We ran PBE+U on RbMnGaF6 in Imma and found that its maximum site-projected spin moment is 4.670 Bohr magnetons.